First-principles data

the study of a defect (r2SCAN+rVV10, against HSE06's band edges) run on Hg2MgS3 (Imm2), Li interstitial finished: defect's formation energy in mid-gap, under the growth that favours it = -0.02 eV, interstitial's formation energy in mid-gap, from its element = -2.04 eV
the study of a defect (r2SCAN, against HSE06's band edges) run on Cd2CuGaTe4 (I-4), Na-on-Cd substitution finished: defect's formation energy in mid-gap, under the growth that favours it = 0.26 eV
the study of a defect (r2SCAN, against HSE06's band edges, with one trapped carrier's self-interaction removed) run on chalcopyrite As2MgSi, Li-on-Mg substitution finished: defect's formation energy in mid-gap, under the growth that favours it = 0.34 eV
the study of a defect (r2SCAN+rVV10, against HSE06's band edges) run on alpha-HfMo2O8, Sb-on-Mo substitution finished: defect's formation energy in mid-gap, under the growth that favours it = 2.24 eV